Simulation summary

r²SCAN gives Pd<sub>2</sub>SbY in Fm-3m a density of 9.05 g/cm³, an energy above competing phases of 118 meV/atom, a cohesive energy of 4.61 eV/atom and a states at Fermi level of 0.29 per eV per atom.
r²SCAN gives Ac<sub>2</sub>Hf<sub>2</sub>O<sub>5</sub>S<sub>2</sub> in I4/mmm a shear modulus of 56 GPa and a Young's modulus of 145 GPa.
r²SCAN predicts that HgSe<sub>2</sub>Zn in I-42d has a density of 6.81 g/cm³, an energy above competing phases of 9 meV/atom and a cohesive energy of 2.29 eV/atom.
Boltzmann equation in the hybrid HSE06, with B's mass set to 27 gives B<sub>2</sub>O<sub>5</sub>Si in C2 (temperature: 300, mass of: B, mass: 27.0) a share of the lattice thermal conductivity that is tunnelling between modes at 300 K by the Boltzmann equation in HSE06, with one element's mass changed of 0.75 %, a share of the heat-carrying phonons' scattering that is by four-phonon collisions at 300 K by the Boltzmann equation in HSE06, with one element's mass changed of 5.5 %, a free path beyond which half of the heat is carried at 300 K by the Boltzmann equation in HSE06, with one element's mass changed of 150.4 nm, a lattice thermal conductivity along a at 300 K by the Boltzmann equation in HSE06, with one element's mass changed of 33.87 W/(m K), a lattice thermal conductivity along b at 300 K by the Boltzmann equation in HSE06, with one element's mass changed of 27.42 W/(m K) and a lattice thermal conductivity along c at 300 K by the Boltzmann equation in HSE06, with one element's mass changed of 46.08 W/(m K).
Boltzmann equation in PET-MAD, on a structure that the potential relaxed and DFT didn't gives CsGaTe2 in C2/c (temperature: 300) a mean lattice thermal conductivity at 300 K by the Boltzmann equation in a learned potential of 0.41 W/(m K), a lattice thermal conductivity in its best direction at 300 K by the Boltzmann equation in a learned potential of 0.50 W/(m K), a lattice thermal conductivity in its worst direction at 300 K by the Boltzmann equation in a learned potential of 0.23 W/(m K), a ratio of the best direction's lattice thermal conductivity to the worst's at 300 K by the Boltzmann equation in a learned potential of 2.16, a mean lattice thermal conductivity with one isotope of each element at 300 K by the Boltzmann equation in a learned potential of 0.41 W/(m K) and a mean width of the phonons, as a share of their frequency, at 300 K by the Boltzmann equation in a learned potential of 3.42 %.
an optimally tuned hybrid (PBE-based) gives AlCd<sub>2</sub>CuTe<sub>4</sub> in I-42m a tuned share of exact exchange at short range of 34.4 % and a spread of the Wannier function that it's tuned on of 3.47 Å².
PBEsol predicts that Li<sub>6</sub>Os<sub>8</sub>Rh<sub>7</sub> in P-3m1 has a bulk modulus of 176 GPa.
G0W0 from r2SCAN gives O<sub>52</sub>Sn<sub>27</sub> in P2/m (gap: G0W0, wavelength: 589, thickness: 500) a theoretical band gap by G0W0 to which the spectrum is moved of 1.93 eV and a theoretical band gap by G0W0 of 1.93 eV.
r²SCAN predicts that orthorhombic Y2W3O12 in Pbcn has a density of 4.27 g/cm³, an energy above competing phases of 17 meV/atom and a cohesive energy of 6.74 eV/atom. In the lab, it shows a density of 4.4 g/cm³.
r2SCAN+rVV10 predicts that the (110) surface plane of BeLiP in F-43m has an ionization energy of 4.15 eV.
r2SCAN+rVV10 predicts that Ag<sub>2</sub>HgS<sub>4</sub>Ti in Pmn2<sub>1</sub> has a volume of 23.0 Å³/atom.
r²SCAN predicts that F<sub>6</sub>InSn in R-3 has a root-mean-square Fermi velocity of 4.71 10⁵ m/s, a plasma frequency along a of 2.58 eV, a plasma frequency along b of 2.58 eV and a plasma frequency along c of 2.83 eV.